{"formula": "tetragonal CaBaSi₄O₁₀", "sg": "P4/ncc, tetragonal", "xc": "r²SCAN", "density [g/cm³]": 3.08, "energy above competing phases [meV/atom]": 52, "cohesive energy [eV/atom]": 6.33}
{"formula": "orthorhombic HfMgAs₂", "sg": "Pnnm, orthorhombic", "xc": "r²SCAN", "bulk modulus [GPa]": 93}
{"formula": "InN", "sg": "Pm-3n", "xc": "G0W0 with spin-orbit coupling", "calculated band gap [eV]": 0.69, "expt.": "InN (wurtzite, P63mc): band gap = 0.7 eV (298 K, approximate)"}
{"formula": "LaAcGaN3", "sg": "C2/c", "xc": "r2SCAN+rVV10", "net moment [μB per atom]": 0.00}